{"compound": "VN", "space_group": "P-6m2", "system": "Cl trapped at a vacancy of N", "method": "PBEsol on rescaled r2SCAN geometries", "remark": "not checked against measurements; the lowest interstitial has a host atom off its site, which may take a high barrier to reach; in the undisturbed crystal it would dissolve less, bind to vacancies much more strongly and perhaps move faster; the small cell strains the interstitial, raising its energy", "base-10 logarithm of the number of vacancies per host atom needed to bind half of the chlorine atoms at 100 °C": -109.3, "base-10 logarithm of the number of vacancies per host atom needed to bind half of the chlorine atoms at 400 °C": -60.3, "base-10 logarithm of the number of vacancies per host atom needed to bind half of the chlorine atoms at 800 °C": -37.7}